Simulation summary

Task: estimate the r2SCAN+D3(BJ) result for an ultrathin sheet of hexagonal Ni2SnTe2 in No. 194 (3 layers).
Answer: density of states within about 0.2 eV of the Fermi level 0.589 states/eV per atom

Q: What does hybrid DFT (HSE06) give for the (010) surface of AgCuNiSn in P21/m (4.3 Å film)?
A: The density of states within about 0.2 eV of the Fermi level is 0.443 states/eV per atom.

Task: estimate the DFT (r2SCAN) result for the (110) surface of TiPdNiSn in F-43m (4.4 Å film).
Answer: density of states within about 0.2 eV of the Fermi level 0.880 states/eV per atom

Task: estimate the HISS result for a tetragonal Y3Ru2Au(110) slab in No. 123 (12.0 Å film) (remark: doubtful).
Answer: density of states within about 0.2 eV of the Fermi level 0.500 states/eV per atom